crystal & case & method & remark & out-of-plane component of the cation–anion relative polar displacement for cation layer 7 [angstrom] & out-of-plane component of the cation–anion relative polar displacement for cation layer 8 [angstrom] \\
\hline
short-circuited TiN(111)/Al$_{0.67}$Sc$_{0.33}$N(0001)/TiN(111) capacitor with a wurtzite film and Ti-terminated electrodes & 8 cation planes thick, ordered alloy with zigzag chains of the rarer cation, rock-salt TiN strained to fit the film, abrupt single-domain model, polarized from bottom to top, with one added H atom in the layer of cation plane 4 from the bottom, one per 55 Å², neutral cell, planes counted from the interface that the polarization points away from & r2SCAN+rVV10 & not checked against measurements; the electrode is strained by up to 5.6% & 0.56 & 0.60 \\
short-circuited NiAl(001)/Ga$_{0.67}$Sc$_{0.33}$N(0001)/NiAl(001) capacitor with a wurtzite film and Ni-terminated electrodes & 8 cation monolayers, ordered supercell with zigzag chains of the less abundant cation, CsCl-type NiAl strained to match the film in-plane, atomically abrupt single-domain model, layers indexed from the P-tail interface & r2SCAN+rVV10 & not checked against measurements & 0.57 & 0.61 \\